Within HSE06 + spin-orbit coupling, electron carriers in Tl₃VS₄ (thallium vanadium sulfide) (#217) is found to have a maximum PF/τ at 300 K of 23 ×10¹⁰ W/(m K² s), a maximum PF/τ at 600 K of 37 ×10¹⁰ W/(m K² s) and a maximum PF/τ at 900 K of 45 ×10¹⁰ W/(m K² s).
Holes in ZnH₂Se₂O₈ (#14) was studied in HSE06 + spin-orbit coupling (remark: The holes are so heavy that they may hop rather than move in bands, which the calculation assumes), where its maximum PF/τ at 300 K equals 10 ×10¹⁰ W/(m K² s), its maximum PF/τ at 600 K equals 14 ×10¹⁰ W/(m K² s) and its maximum PF/τ at 900 K equals 15 ×10¹⁰ W/(m K² s).